DFT results

With HSE06 on r2SCAN geometries, we obtain for P on N's site at the perfect basal screw dislocation in GaN [P63mc] (Burgers vector 1/3⟨11-20⟩, line along ⟨11-20⟩, core structure: shuffle set, in the middle of a six-membered ring, one defect per 12.7 Å of line) (remark: not checked against measurements) a thermodynamically stable defect charge state at the core, midgap Fermi level of 0.00 e, a thermodynamically stable defect charge state in bulk, midgap Fermi level of 0.00 e, an ε(+2/0) − E$_{VBM}$,bulk at the core of 1.29 eV and a bulk defect level (+1/0) above E$_{v}$ of 0.05 eV. Calculations on an Ni atom inserted into amorphous Si$_{4}$O$_{5}$N$_{2}$ (midgap Fermi level) with HSE06 on r2SCAN geometries (remark: not checked against measurements; a learned potential made the glass) yield a charge state with the lowest formation energy of 1 e. Calculations on an Na atom inserted into amorphous HfSiO$_{4}$ (midgap Fermi level) with r2SCAN+rVV10 on r2SCAN geometries (remark: not checked against measurements; a learned potential made the glass) yield a charge state with the lowest formation energy of 1 e. Calculations on an extra Rh atom in amorphous Zn2SiO4 (Fermi level at mid-gap) with DD-PBE0 on r2SCAN geometries (remark: not checked against measurements; a learned potential made the glass) yield a charge state with the lowest formation energy of 3 e. With HSE06 on r2SCAN geometries, we obtain for Ni interstitial at the P-core 90° Shockley partial dislocation in GaP [F-43m] (Burgers vector 1/6⟨112⟩, line along ⟨110⟩, glide plane (111), core structure: glide set, with the double-period reconstruction, one defect per 15.4 Å of line) (remark: not checked against measurements) a thermodynamically stable defect charge state at the core, midgap Fermi level of -2 e, a thermodynamically stable defect charge state in bulk, midgap Fermi level of 0.00 e and a bulk defect level (+1/0) above E$_{v}$ of 0.70 eV. With HSE06 on r2SCAN geometries, we obtain for substitutional N on the C site at a perfect screw dislocation in SiC [F-43m] (Burgers vector 1/2⟨110⟩, line along ⟨110⟩, core structure: glide set, reconstructed with a double period, one defect per 12.3 Å of line) (remark: not checked against measurements) a thermodynamically stable defect charge state at the core, midgap Fermi level of 1 e, a thermodynamically stable defect charge state in bulk, midgap Fermi level of 1 e, an ε(+1/0) − E$_{VBM}$,bulk at the core of 1.45 eV and an ε(0/-1) − E$_{VBM}$,bulk at the core of 2.08 eV. Calculations on an extra Tl atom in porous organosilicate glass (SiCOH) with two methyl groups to three Si (Fermi level at mid-gap) with HSE06 on r2SCAN geometries (remark: not checked against measurements; the glass is a bond-switching model) yield a charge state with the lowest formation energy of 1 e. Calculations on C on As's site at the Al core of the 90° Shockley partial in AlAs [F-43m] (Burgers vector 1/6⟨112⟩, line along ⟨110⟩, glide plane (111), core structure: glide set, with the double-period reconstruction, one defect per 16.1 Å of line) with HSE06 on r2SCAN geometries (remark: not checked against measurements) yield a thermodynamically stable defect charge state at the core, midgap Fermi level of 1 e and a thermodynamically stable defect charge state in bulk, midgap Fermi level of -1 e. With r2SCAN+rVV10 on r2SCAN geometries, we obtain for an Ni atom inserted into amorphous WO$_{3}$ (midgap Fermi level) (remark: not checked against measurements; a learned potential made the glass) a charge state with the lowest formation energy of 2 e. With HSE06 on r2SCAN geometries, we obtain for an Sr atom inserted into amorphous HfO$_{2}$ (midgap Fermi level) (remark: not checked against measurements; a learned potential made the glass) a charge state with the lowest formation energy of 2 e. With DFT (r2SCAN), we obtain for an Nb atom inserted into amorphous Si$_{3}$N$_{4}$ (midgap Fermi level) (remark: not checked against measurements; a learned potential made the glass; the guest binds to a flaw of the glass in some cells) a charge state with the lowest formation energy of 1 e. Calculations on an extra Rh atom in amorphous HfAl2O5 (Fermi level at mid-gap) with DD-PBE0 on r2SCAN geometries (remark: not checked against measurements; a learned potential made the glass) yield a charge state with the lowest formation energy of 1 e. Calculations on Mo_Si at the 60° perfect dislocation in Si [Fd-3m] (Burgers vector 1/2⟨110⟩, line along ⟨110⟩, glide plane (111), core structure: glide set, with a 5/7 ring and its core atoms paired along the line, one defect per 15.4 Å of line) with HSE06 on r2SCAN geometries (remark: not checked against measurements) yield a thermodynamically stable defect charge state at the core, midgap Fermi level of 0.00 e, a thermodynamically stable defect charge state in bulk, midgap Fermi level of 0.00 e, an ε(+1/0) − E$_{VBM}$,bulk at the core of 0.51 eV and a bulk defect level (0/-1) above E$_{v}$ of 1.12 eV.